Simulation summary

Compound  Symmetry  Theory  G [GPa]  Modulus of elasticity [GPa]  expt.
NaPtGa2  R-3m  r2SCAN+rVV10  25  65  -
rhombohedral Ba₉O₂Pd₆  No. 148  PBEsol  12  33  -
ScRu2Al  Fm-3m  r2SCAN  75  197  -
orthorhombic Cu₃S₄Sb  No. 31  r2SCAN  31  83  -
kyanite (Al₂O₅Si)  -  r2SCAN+rVV10  136  331  shear modulus 96.6 GPa (kyanite, 298 K); Al2O5Si (sillimanite, Pnma): Young's modulus 235.9 GPa
tetragonal AlCuMg₈Te₁₆Zn₆  No. 121  r2SCAN  18  47  -
monoclinic Cl₄SSc₄Se₃  No. 6  r2SCAN+D4  14  35  -
orthorhombic Ge₁₂RhRu₇  No. 18  r2SCAN  88  228  -